SrH₂PbO₂BrCl (Cm), under uniaxial strain of +1% in the [100] direction by hybrid DFT (HSE06) -> computed E_g (direct) 4.423 eV
hafnium zirconium platinum sulfide (HfZrPtS₆) (P3m1) by HSE06+D3(BJ) -> computed E_g (direct) 2.047 eV
Mg₃BN₃ (P4/mmm) by B1WC -> computed E_g (direct) 1.511 eV
Sn₅STe₄ (R3̄m), lattice parameters set to Pb₅STe₄ values by DFT (r2SCAN) -> computed E_g (direct) 0.274 eV
gallium aluminum antimonide (Ga₃AlSb₄) (Amm2) by hybrid DFT (HSE06) -> computed E_g (direct) 0.903 eV
MgCO₃ (P321), under uniaxial strain of -2% in the [0001] direction by hybrid DFT (HSE06) -> computed E_g (direct) 7.152 eV
zirconium tin oxide (ZrSn₃O₈) (Pmmm) by hybrid DFT (HSE06) -> computed E_g (direct) 3.375 eV
Cd₅S₂Se₃ (R3m), under biaxial strain of -1% in the (0001) plane by DFT (PBEsol) -> computed E_g (direct) 0.499 eV